DFT results

| Compound | Case | Method | Remark | Result |
|---|---|---|---|---|
| bare Ru(0001) | reaction [C6H5O]* + Ru(tmm)(CO)3 → [C6H5O]Ru(tmm)(CO)2* + CO (Ru(tmm)(CO)3 = tricarbonyl(trimethylenemethane)ruthenium) at a full inhibitor layer of phenol (bound by phenol → C6H5O* + ½ H2; 2.5 per nm²), 1.57 nm² cell | r2SCAN+rVV10 | - | Ru–O distance of the forming or breaking bond in the activated complex 3.04 Å; Ru–C distance of the forming or breaking bond in the activated complex 2.94 Å |
| clean (100) surface of TiN | reaction RuO4 → RuO3* + O* at a full inhibitor layer of acetic acid (bound by AcOH → C2H3O2* + ½ H2; 5.6 per nm²), less one molecule per cell,, A = 1.78 nm² per cell | r2SCAN+rVV10 | an unconfirmed saddle; its electronic state is in doubt | Ru–O distance of the forming or breaking bond in the activated complex 2.50 Å; O–Ti distance of the forming or breaking bond in the activated complex 1.66 Å |